Simulation summary

A neutral Ti vacancy in SrTiO3 in P4/mmm (under +1.5% of biaxial strain in the (001) plane, 30-atom cell) was studied in r2SCAN meta-GGA, where its net spin moment of the cell equals 4 μB and its largest spin moment on one atom equals 0.443 μB. Zr substituting for Sc in MgScSe2I in I-4m2 (1 in 5) was studied in WC (remark: doubtful: the moment doesn't fit the electron count, so bands are partly filled on this k-mesh), where its net spin moment of the cell equals 0.889 μB and its largest spin moment on one atom equals 0.398 μB. Within HSE06 hybrid DFT, a neutral O interstitial in Mn3O4 in I41/amd (28-atom cell) (remark: not the ground state) is found to have a net spin moment of the cell of 50 μB and a largest spin moment on one atom of 4.083 μB. I substituting for S in a sheet of HfSSe (14.3% I) was studied in RPBE (remark: doubtful), where its net spin moment of the cell equals 0.331 μB and its largest spin moment on one atom equals 0.029 μB. Within PBEsol+D3, Hg substituting for Al (site 7 of 7) in Al7P2As5 in R3m (1 in 28) (remark: doubtful: the moment doesn't fit the electron count, so bands are partly filled on this k-mesh) is found to have a net spin moment of the cell of 0.556 μB and a largest spin moment on one atom of 0.120 μB. A substitutional As impurity at the Se site in bismuth oxyselenide (Bi2O2Se) in #139 (1/5 substitution) was studied in PBE+D3(BJ) (remark: doubtful), where its net spin moment of the cell equals 1 μB and its largest spin moment on one atom equals 0.188 μB. Within DFT (PBE), a substitutional C impurity at the N site (site 2 of 3) in ScAl5N6 in #155 (8.33% C substitution) (remark: doubtful: the moment doesn't fit the electron count, so bands are partly filled on this k-mesh) is found to have a net spin moment of the cell of 0.715 μB and a largest spin moment on one atom of 0.106 μB. Cd substituting for Ga (site 1 of 2) in InGa2Al3N6 in P3m1 (1 in 6) was studied in DFT (PBEsol) (remark: doubtful), where its net spin moment of the cell equals 0.247 μB and its largest spin moment on one atom equals 0.044 μB. Within HSE03, a neutral Si vacancy in diamond cubic elemental silicon in #227 (calculated in a cell of 32 atoms) (remark: doubtful) is found to have a net spin moment of the cell of 0.500 μB and a largest spin moment on one atom of 0.039 μB. Within r2SCAN meta-GGA, a substitutional Fe impurity at the Zn site (site 2 of 2) in ordered Mg0.4Cd0.2Zn0.4O in #160 (25% Fe substitution) (remark: doubtful: the moment doesn't fit the electron count, so bands are partly filled on this k-mesh) is found to have a net spin moment of the cell of 4.321 μB and a largest spin moment on one atom of 3.786 μB. Within DFT-LDA, a neutral Sn vacancy (next to 3 S and 3 Se) in Sn4S5Se3 in R3m (24-atom cell) (remark: doubtful: the moment doesn't fit the electron count, so bands are partly filled on this k-mesh) is found to have a net spin moment of the cell of 1.765 μB and a largest spin moment on one atom of 0.193 μB. Within DFT (PBE), B substituting for Si (site 1 of 2) in GeSi2N4 in P21/m (1 in 8) (remark: doubtful: the moment doesn't fit the electron count, so bands are partly filled on this k-mesh) is found to have a net spin moment of the cell of 0.729 μB and a largest spin moment on one atom of 0.243 μB. O substituting for N (site 2 of 2) in β-Si3N4 in P63/m (1 in 16) was studied in DFT (PBE) (remark: doubtful), where its net spin moment of the cell equals 0.106 μB and its largest spin moment on one atom equals 0.009 μB. Within PBE+D3(BJ), a substitutional Cl impurity at the Se site in a sheet of germanium(II) selenide (GeSe) (in-plane biaxial strain ε = -1%, substitution fraction 1/16) (remark: doubtful: the moment doesn't fit the electron count, so bands are partly filled on this k-mesh) is found to have a net spin moment of the cell of 0.511 μB and a largest spin moment on one atom of 0.113 μB. Neutral interstitial F in ordered Mg0.5Cd0.25Zn0.25O in #123 (calculated in a cell of 32 atoms) was studied in DFT (PBEsol) (remark: doubtful), where its net spin moment of the cell equals 0.297 μB and its largest spin moment on one atom equals 0.105 μB. A substitutional Ga impurity at the Ti site in TiSi2O6 in #21 (1/4 substitution) was studied in DFT (PBE), where its net spin moment of the cell equals 1 μB and its largest spin moment on one atom equals 0.112 μB. Within DFT (PBE), a neutral N self-interstitial in AlB2N3 in #36 (calculated in a cell of 48 atoms) is found to have a net spin moment of the cell of 1 μB and a largest spin moment on one atom of 0.319 μB. Within revPBE+D3(BJ), a substitutional Bi impurity at the Sn site in tin monocarbide (SnC) in #119 (biaxial ε∥ = -1.5% on (001), doping level 1/16) (remark: doubtful: the moment doesn't fit the electron count, so bands are partly filled on this k-mesh) is found to have a net spin moment of the cell of 0.704 μB and a largest spin moment on one atom of 0.143 μB. A substitutional Sb impurity at the Se site (site 3 of 3) in ordered In0.25Ga0.75Te0.25Se0.75 in #156 (1/12 substitution) was studied in r2SCAN meta-GGA (remark: doubtful), where its net spin moment of the cell equals 0.493 μB and its largest spin moment on one atom equals 0.042 μB. Within DFT (PBE), Pb substituting for Na (11-fold site) in hexagonal Na3Sb in P63/mmc (1 in 18) is found to have a net spin moment of the cell of 1 μB and a largest spin moment on one atom of 0.181 μB. Within DFT-LDA, a substitutional Fe impurity at the Si site (site 4 of 4) in TiSiC2 in #156 (1/12 substitution) is found to have a net spin moment of the cell of 4 μB and a largest spin moment on one atom of 2.844 μB. Within r2SCAN meta-GGA, Sn substituting for P (next to 3 Al and 1 In) in CuPt-ordered InAlP2 in R3m (1 in 14) is found to have a net spin moment of the cell of 1 μB and a largest spin moment on one atom of 0.281 μB. A neutral Fe antisite on the Ta site in lead ferrotantalate (Pb2FeTaO6) in #225 (calculated in a cell of 40 atoms) was studied in DFT (PBEsol) (remark: not the ground state; doubtful: the moment doesn't fit the electron count, so bands are partly filled on this k-mesh), where its net spin moment of the cell equals 22.29 μB and its largest spin moment on one atom equals 3.618 μB. A neutral Li interstitial in Cr3FeO6 in R3 (40-atom cell) was studied in DFT (PBE), where its net spin moment of the cell equals 7 μB and its largest spin moment on one atom equals 3.725 μB.